Simulation summary

Formula; System; Functional; Hf-N Wiberg bond order (bond to the leaving group); Intrinsic atomic orbital charge on the central Hf [e]; Intrinsic atomic orbital charge on the leaving N [e]; Hf-O Wiberg bond order (forming bond)
first transition state in the aqueous cleavage of the Hf-N bond of HfF3-NH2 (a cluster model of the oxidised surface of a nitride of Hf) by H2O2 (keeping its O-O bond); "3 further explicit waters, etchant at 1 mol/L, a path on which the metal first binds the new group; at this point: Hf-O forms"; ωB97M-V/SMD//B3LYP-D4; 0.36; 1.84; -0.80; 0.11